First-principles data

TiVO4 (P21/c) by LDA (remark: doubtful) -> D(E) averaged from about 0.4 eV below to about 0.4 eV above EF 0.458 states/eV per atom, spin polarisation near the Fermi level 58.38 %
monoclinic WMoO₆ (Pm), -1% biaxial strain in the (001) plane by rev-vdW-DF2 -> longest Mo bond length in the first coordination shell 2.063 Å, lattice strain perpendicular to the (001) planes 1.670 %
Al3As2Sb (P3m1) by PET-OMat-S (machine-learned potential) -> K0 59 GPa
A15 Cr₃Ge by WC (remark: doubtful: it includes the strain energy of another functional's geometry) -> total-energy difference E − E_Pm3̄m -281.2 meV/atom
monoclinic TiNiSi₄ (P2/c), at 2.5 GPa by PBEsol -> V/N 12.8 Å³ per atom
monoclinic Mg₂CdGe₃O₆ (Cm) by PBEsol -> lattice parameter along the a axis 13.42 Å, lattice parameter b 3.080 Å, unit-cell parameter c 8.208 Å, crystal density 4.707 g/cm3, avg. NN distance rNN 1.950 Å, ∠(a, c) of the conventional cell 98.91 deg
MnNi3F8 (P2/m), -2.4% biaxial strain in the (001) plane, other dimensions held by PBEsol -> calculated bandgap energy 0.60 eV
tetragonal MnFe₂Ni₉ (P4/mmm), -1% biaxial strain in the (001) plane by MACE-MPA-0 (machine-learned potential) -> V/N 11.1 Å³ per atom
InAuP2 (P-4m2) by PET-OMat-S (machine-learned potential) -> K0 62 GPa
B2 rhodium aluminide by WC -> D(E) averaged from about 0.2 eV below to about 0.2 eV above EF 0.271 states/eV per atom, average electron speed at the Fermi level 5.673 10⁵ m/s
monoclinic Ga₅AlP₃As₃ (Cm), +2% uniaxial strain along [100] by HSE06@PBE -> calculated Eg^dir 1.837 eV
half-Heusler titanium nickel tin, +2.25% biaxial strain in the (001) plane, other dimensions held by rev-vdW-DF2 -> total energy per atom referenced to zero strain 15.44 meV/atom, mean in-plane stress σ∥ (positive = tensile) 5.903 GPa
tetragonal BaAl₄ (I4/mmm), -0.75% uniaxial strain along [001] by revPBE+SOC -> D(E) averaged from about 0.2 eV below to about 0.2 eV above EF 0.289 states/eV per atom
orthorhombic InGaAl₃P₅ (Imm2), +1.2% biaxial strain in the (010) plane by PBEsol -> calculated Eg^dir 1.244 eV
trigonal Hf₄ZrSe₁₀ (P3̄m1), +1.2% biaxial strain in the (0001) plane by GLLB-SC -> calculated bandgap energy 0.83 eV
monoclinic RbAgBi₂O₄ (C2) by PBE -> crystal density 5.523 g/cm3, avg. NN distance rNN 2.167 Å, lattice parameter along the a axis 8.461 Å, lattice parameter b 10.46 Å, unit-cell parameter c 6.035 Å, ∠(a, c) of the conventional cell 130.5 deg
ScCu2 (I4/mmm), at 5 GPa by PET-OMAD-S (machine-learned potential) (remark: without LO-TO splitting) -> highest phonon wavenumber at q = 0 (without LO–TO splitting) 284 cm-1
trigonal Ga₂AlN₃ (P3m1) by LDA -> static dielectric constant κ 9.3
trigonal W₃ReS₄Se₄ (P3m1), +2% biaxial strain in the (0001) plane by r2SCAN+D3(BJ) -> lattice strain perpendicular to the (0001) planes -1.073 %
Hf2SnSiO8 (I-4m2), -4.5% biaxial strain in the (110) plane, other dimensions held by r²SCAN (remark: doubtful) -> harmonic mean of the directional hole effective masses 1.486 mₑ
orthorhombic Ta₂NbC₃ (Pmc2₁) by MACE-MPA-0 (machine-learned potential) -> E_f -0.13 eV per atom
rhombohedral LaLuAl₂O₆ (R32) by LAK -> conduction-band effective mass 1.45 mₑ
Li2Mg3As2Te (P4/mmm) by PBE -> E_f -0.56 eV per atom
monoclinic copper diphosphide (CuP₂) (P2₁/c), +2.4% uniaxial strain along [010] by PBEsol -> longest Cu bond length in the first coordination shell 2.436 Å